Computed values

Crystal & Space group & Method & Result \\
\hline
Sc4SnS2 & Cmcm & DFT-r2SCAN & 44 component of the elastic stiffness tensor in Voigt notation 43.6 GPa; 55 component of the elastic stiffness tensor in Voigt notation 54.9 GPa; 66 component of the elastic stiffness tensor in Voigt notation 80.9 GPa \\
Zr2Ni6Si & C2/m & DFT-r2SCAN & 46 component of the elastic stiffness tensor in Voigt notation 17.5 GPa \\
Ba$_3$SrU$_2$O$_9$ & C2 & r2SCAN+U & 11 component of the elastic stiffness tensor in Voigt notation 148 GPa; 12 component of the elastic stiffness tensor in Voigt notation 75.0 GPa; 13 component of the elastic stiffness tensor in Voigt notation 77.7 GPa; 22 component of the elastic stiffness tensor in Voigt notation 187 GPa; 23 component of the elastic stiffness tensor in Voigt notation 74.8 GPa; 33 component of the elastic stiffness tensor in Voigt notation 160 GPa \\
VCr$_2$Ga & Ama2 & DFT-r2SCAN & 44 component of the elastic stiffness tensor in Voigt notation 73.1 GPa; 55 component of the elastic stiffness tensor in Voigt notation 70.6 GPa; 66 component of the elastic stiffness tensor in Voigt notation 90.3 GPa \\
ZnIr$_5$Y$_2$B$_2$ & P4/mbm, no. 127 & DFT-r2SCAN & 11 component of the elastic stiffness tensor in Voigt notation 274 GPa; 12 component of the elastic stiffness tensor in Voigt notation 200 GPa; 13 component of the elastic stiffness tensor in Voigt notation 163 GPa; 33 component of the elastic stiffness tensor in Voigt notation 287 GPa; 44 component of the elastic stiffness tensor in Voigt notation 104 GPa; 66 component of the elastic stiffness tensor in Voigt notation 108 GPa \\
Ti$_4$Nb$_2$C$_3$P$_3$ & C2/c & DFT-r2SCAN & 44 component of the elastic stiffness tensor in Voigt notation 193 GPa; 55 component of the elastic stiffness tensor in Voigt notation 193 GPa; 66 component of the elastic stiffness tensor in Voigt notation 117 GPa; 15 component of the elastic stiffness tensor in Voigt notation 0.4 GPa; 25 component of the elastic stiffness tensor in Voigt notation -0.4 GPa; 35 component of the elastic stiffness tensor in Voigt notation 0.4 GPa \\
C$_{24}$H$_{42}$As$_2$Cl$_2$Pt & P$\bar{1}$ & r2SCAN+rVV10 & 24 component of the elastic stiffness tensor in Voigt notation -1.8 GPa; 25 component of the elastic stiffness tensor in Voigt notation 0.3 GPa; 26 component of the elastic stiffness tensor in Voigt notation 2.4 GPa; 34 component of the elastic stiffness tensor in Voigt notation -1.2 GPa; 35 component of the elastic stiffness tensor in Voigt notation -2.8 GPa; 36 component of the elastic stiffness tensor in Voigt notation 1.7 GPa \\
CaIr4Sb12 & Im-3 & DFT-r2SCAN & 11 component of the elastic stiffness tensor in Voigt notation 204 GPa; 12 component of the elastic stiffness tensor in Voigt notation 50.3 GPa; 44 component of the elastic stiffness tensor in Voigt notation 46.3 GPa \\